Within DFT (PBEsol), Au3PdSn4 in P-3m1 is found to have a volumetric mass density of 11.24 g/cm3, a mean nearest-neighbor separation of 2.777 Å, an a of 4.235 Å, a unit-cell edge length c of 11.15 Å and an average distance from the Pd site to its 8 nearest neighbors of 2.754 Å.
monoclinic ordered Mg₀.₃₇₅Zn₀.₆₂₅O in Pm, no. 6 (Pm order with 42% unlike pairs) was studied in DFT-LDA, where its volumetric mass density equals 4.782 g/cm3, its mean nearest-neighbor separation equals 1.947 Å, its a equals 7.533 Å, its cell length b equals 3.224 Å, its unit-cell edge length c equals 7.574 Å and its lattice parameter β (conventional cell) equals 94.69 degrees.
PbSi7C4Ge4 in P3m1 was studied in DFT (PBEsol), where its volumetric mass density equals 4.732 g/cm3, its mean nearest-neighbor separation equals 2.071 Å, its a equals 3.550 Å, its unit-cell edge length c equals 23.86 Å and its average distance from the Pb site to its 3 nearest neighbors equals 2.241 Å.
Mg2In3As3 in P4mm was studied in DFT (PBEsol), where its volumetric mass density equals 5.927 g/cm3, its mean nearest-neighbor separation equals 2.939 Å, its a equals 4.376 Å, its unit-cell edge length c equals 9.040 Å and its average distance from the Mg site to its 12 nearest neighbors equals 3.147 Å.
Within DFT (PBEsol), cubic lanthanum arsenide (LaAs) in F4̄3m, no. 216 is found to have a volumetric mass density of 4.678 g/cm3, a mean nearest-neighbor separation of 2.910 Å, an a of 6.721 Å and a shortest La nearest-neighbor distance of 2.910 Å.
Within DFT (PBE), tetragonal barium titanate is found to have a volumetric mass density of 5.734 g/cm3, a mean nearest-neighbor separation of 2.093 Å, an a of 3.996 Å, a unit-cell edge length c of 4.228 Å and an average distance from the Ba site to its 8 nearest neighbors of 2.827 Å. As measured, it has a density of 6.04 g/cm³ and a = 3.994, c = 4.038 Å (tetragonal, phase stable 263-397 K).
Within DFT (PBE), cubic LiMn₂Te₄ in Fd3̄m, no. 227 is found to have a volumetric mass density of 5.552 g/cm3, a mean nearest-neighbor separation of 2.703 Å, an a of 11.45 Å and an average distance from the Te site to its 4 nearest neighbors of 2.732 Å.
Within DFT (PBEsol), hexagonal tungsten mononitride (WN) in P6₃/mmc, no. 194 is found to have a volumetric mass density of 16.55 g/cm3, a mean nearest-neighbor separation of 2.173 Å, an a of 2.823 Å, a unit-cell edge length c of 5.751 Å and an average distance from the W site to its 6 nearest neighbors of 2.173 Å. When WN (hexagonal, P-6m2) is measured, the density is 15940 kg/m³.
Within DFT (PBE), orthorhombic Hf₂O₈SiZr in Amm2, no. 38 is found to have a volumetric mass density of 7.469 g/cm3, a mean nearest-neighbor separation of 1.916 Å, an a of 3.706 Å, a cell length b of 6.564 Å, a unit-cell edge length c of 11.04 Å and an average distance from the Si site to its 8 nearest neighbors of 2.157 Å.
Ti3ReS8 in Pmm2 was studied in PBE+D3(BJ), where its volumetric mass density equals 4.542 g/cm3, its mean nearest-neighbor separation equals 2.400 Å, its a equals 3.227 Å, its cell length b equals 11.76 Å, its unit-cell edge length c equals 5.650 Å and its average distance from the Ti site to its 6 nearest neighbors equals 2.415 Å.
cubic ordered Sn₀.₁₂₅Ge₀.₈₇₅ in P4̄3m, no. 215 was studied in DFT (PBEsol), where its volumetric mass density equals 5.346 g/cm3, its mean nearest-neighbor separation equals 2.497 Å, its a equals 5.797 Å and its average distance from the Sn site to its 4 nearest neighbors equals 2.592 Å.
Within DFT (PBEsol), cubic O₆SnSr₂Ti in Fm3̄m, no. 225 (-2% biaxial strain in the (001) plane) is found to have a volumetric mass density of 5.926 g/cm3, a mean nearest-neighbor separation of 2.097 Å, a shortest Ti nearest-neighbour distance of 1.902 Å, a longest Ti–X distance (X = first-shell neighbor) of 1.972 Å and a lattice strain Δd/d_0 of the (001) planes of 1.282 %.
Within DFT (PBE), tetragonal AgCo₃ in I4/mmm, no. 139 (spins alternating (100) planes) is found to have a volumetric mass density of 9.177 g/cm3 and a mean nearest-neighbor separation of 2.411 Å.
BaCuSnTe4 in I-4 was studied in DFT (PBE), where its volumetric mass density equals 5.836 g/cm3, its mean nearest-neighbor separation equals 2.808 Å, its a equals 8.867 Å, its unit-cell edge length c equals 6.007 Å and its average distance from the Cu site to its 4 nearest neighbors equals 2.643 Å.
Within PBE+D3(BJ), Pt2SSe2Te in P3m1 is found to have a volumetric mass density of 9.564 g/cm3, a mean nearest-neighbor separation of 2.563 Å, an a of 3.590 Å, a unit-cell edge length c of 11.01 Å and an average distance from the Pt site to its 6 nearest neighbors of 2.577 Å.
Within DFT (PBE), trigonal PbTe₂Zn in P3m1, no. 156 is found to have a volumetric mass density of 5.832 g/cm3, a mean nearest-neighbor separation of 2.827 Å, an a of 4.450 Å, a unit-cell edge length c of 26.29 Å and an average distance from the Pb site to its 4 nearest neighbors of 3.181 Å.
Within DFT (PBEsol), orthorhombic TiW₂ in Fmmm, no. 69 is found to have a volumetric mass density of 14.66 g/cm3, a mean nearest-neighbor separation of 2.713 Å, an a of 3.140 Å, a cell length b of 4.491 Å, a unit-cell edge length c of 13.35 Å and an average distance from the Ti site to its 8 nearest neighbors of 2.737 Å.
CuCoPtNi in Pmmm was studied in DFT-LDA, where its volumetric mass density equals 13.51 g/cm3, its mean nearest-neighbor separation equals 2.529 Å, its a equals 3.562 Å, its cell length b equals 3.592 Å, its unit-cell edge length c equals 3.615 Å and its average distance from the Cu site to its 12 nearest neighbors equals 2.538 Å.
Within DFT (PBE), tetragonal AgNaTe in P4/nmm, no. 129 is found to have a volumetric mass density of 5.453 g/cm3, a mean nearest-neighbor separation of 3.032 Å, an a of 4.581 Å, a unit-cell edge length c of 7.500 Å and an average distance from the Ag site to its 4 nearest neighbors of 2.938 Å.
Within DFT (PBEsol), hexagonal AgCdN in P6₃/mmc, no. 194 is found to have a volumetric mass density of 8.526 g/cm3, a mean nearest-neighbor separation of 2.419 Å, an a of 3.817 Å and an average distance from the Cd site to its 3 nearest neighbors of 2.204 Å.
Within r2SCAN meta-GGA, hexagonal PtSb in P6₃/mmc, no. 194 (started as wurtzite) is found to have a volumetric mass density of 10.69 g/cm3, a mean nearest-neighbor separation of 2.628 Å, an a of 4.552 Å, a unit-cell edge length c of 5.487 Å and a shortest Pt nearest-neighbor distance of 2.628 Å.
Within DFT (PBE), hexagonal tantalum carbide (TaC) in P6₃mc, no. 186 is found to have a volumetric mass density of 11.39 g/cm3, a mean nearest-neighbor separation of 2.088 Å, an a of 3.429 Å, a unit-cell edge length c of 16.58 Å and an average distance from the Ta site to its 4 nearest neighbors of 2.091 Å. In the lab, TaC (cubic, Fm-3m) shows a density of 14.5 g/cm³ (293 K).
Within PBE+D3(BJ), hexagonal HfSSe in P6₃mc, no. 186 is found to have a volumetric mass density of 6.904 g/cm3, a mean nearest-neighbor separation of 2.579 Å, an a of 3.660 Å and an average distance from the Hf site to its 6 nearest neighbors of 2.602 Å.
trigonal C₃Ge₂Si₄Zr in P3m1, no. 156 was studied in DFT (PBEsol), where its volumetric mass density equals 4.635 g/cm3, its mean nearest-neighbor separation equals 2.078 Å, its a equals 3.104 Å, its unit-cell edge length c equals 16.52 Å and its average distance from the Zr site to its 10 nearest neighbors equals 2.980 Å.
Within r2SCAN meta-GGA, cubic perovskite BaNbO₃ in Pm3̄m, no. 221 is found to have a volumetric mass density of 6.707 g/cm3, a mean nearest-neighbor separation of 2.219 Å, an a of 4.099 Å and an average distance from the Nb site to its 6 nearest neighbors of 2.050 Å. When it is measured, a = 4.085 Å (perovskite, first of two samples, powder diffraction).
NaLiTe2 in P63/mmc was studied in r2SCAN meta-GGA, where its volumetric mass density equals 4.122 g/cm3, its mean nearest-neighbor separation equals 2.997 Å, its a equals 4.832 Å, its unit-cell edge length c equals 11.36 Å and its average first-shell bond length around the Te site equals 2.863 Å.
Within DFT (PBE), hexagonal AlGdHg in P6₃/mmc, no. 194 is found to have a volumetric mass density of 9.154 g/cm3, a mean nearest-neighbor separation of 2.895 Å, an a of 4.691 Å, a unit-cell edge length c of 7.327 Å and an average distance from the Al site to its 3 nearest neighbors of 2.708 Å.
gallium antimonide (GaSb) (+2% biaxial strain in the (001) plane) was studied in DFT (PBEsol), where its volumetric mass density equals 5.456 g/cm3, its mean nearest-neighbor separation equals 2.666 Å, its shortest Sb nearest-neighbour distance equals 2.666 Å, its longest Sb–X distance (X = first-shell neighbor) equals 2.666 Å and its lattice strain Δd/d_0 of the (001) planes equals -1.849 %. Experiment gives unstrained GaSb (zincblende, F-43m) a density of 5610 kg/m³ (298 K).
orthorhombic ordered CdS₀.₂₅Se₀.₇₅ in Pmmm, no. 47 was studied in DFT (PBEsol), where its volumetric mass density equals 6.898 g/cm3, its mean nearest-neighbor separation equals 2.759 Å, its a equals 3.933 Å, its cell length b equals 5.579 Å, its unit-cell edge length c equals 7.884 Å and its average distance from the Cd site to its 6 nearest neighbors equals 2.786 Å.
Within DFT (PBE), cubic ClFMn in F4̄3m, no. 216 (remark: not the ground state) is found to have a volumetric mass density of 3.674 g/cm3, a mean nearest-neighbor separation of 2.523 Å, an a of 5.826 Å and an average distance from the Mn site to its 8 nearest neighbors of 2.523 Å.
Within DFT (PBE), SnAs2S4 in Pnma is found to have a volumetric mass density of 4.013 g/cm3, a mean nearest-neighbor separation of 2.417 Å, an a of 9.558 Å, a cell length b of 3.725 Å, a unit-cell edge length c of 18.44 Å and an average distance from the Sn site to its 6 nearest neighbors of 2.949 Å.
Within r2SCAN meta-GGA, spinel nickel germanate (+1.5% biaxial strain in the (001) plane) is found to have a volumetric mass density of 5.970 g/cm3, a mean nearest-neighbor separation of 1.864 Å, a shortest Ge nearest-neighbour distance of 1.793 Å, a longest Ge–X distance (X = first-shell neighbor) of 1.793 Å and a lattice strain Δd/d_0 of the (001) planes of -1.456 %.